Calculations on CsRbCd2P2 in P4mm (-1.6% isotropic strain within the (001) plane) with PET-MAD-S 1.6+D3(BJ) (machine-learned potential) (remark: without LO-TO splitting) yield a top optical phonon of 257 cm-1.